DFT results

According to DFT-r2SCAN, one Cl atom replacing one O atom in amorphous Ga-Zn oxide (Ga:Zn atomic ratio 2:1) (nearest neighbors of the original O atom: Ga (1.94 Å), Zn (1.97 Å), Zn (1.98 Å), Ga (2.13 Å)) (remark: a learned potential made the glass; not checked against measurements; one site in one model) has a reaction energy of filling the O vacancy (negative if favourable) (from ½Cl2, charge 0 when empty and +1 when filled, Fermi level at the conduction band minimum) of -2.35 eV and a reaction energy of filling the O vacancy (negative if favourable) (from ½Cl2, charge +2 when empty and +1 when filled, Fermi level at the conduction band minimum) of -2.59 eV.

At the DFT-HSE06 level, a substitutional chlorine impurity (Cl_O) in amorphous In-Ga-Zn-O of composition In:Ga:Zn = 10:1:1 (In–O bond distances of 2.01, 2.12 and 2.14 Å at this oxygen site before the defect is introduced) (remark: a learned potential made the glass; not checked against measurements; one site in one model; includes a lasting rearrangement of the glass) shows a reaction energy of filling the O vacancy (negative if favourable) (from ½Cl2, charge 0 when empty and +1 when filled, Fermi level at the conduction band minimum) of -1.71 eV and a reaction energy of filling the O vacancy (negative if favourable) (from ½Cl2, charge +2 when empty and +1 when filled, Fermi level at the conduction band minimum) of -2.00 eV.

At the HSE06 (relaxed in HSE06) level, Cl on O's site in amorphous InGaZnO4 (cooled at 270 K/ps) (at an O site originally bonded to Ga at 1.84 Å, Zn at 2.05 Å, In at 2.14 Å, Zn at 2.18 Å) (remark: a learned potential made the glass; not checked against measurements; one site in one model; includes a lasting rearrangement of the glass) shows a reaction energy of filling the O vacancy (negative if favourable) (from ½Cl2, charge 0 when empty and +1 when filled, Fermi level at the conduction band minimum) of -1.77 eV and a reaction energy of filling the O vacancy (negative if favourable) (from ½Cl2, charge +2 when empty and +1 when filled, Fermi level at the conduction band minimum) of -3.01 eV.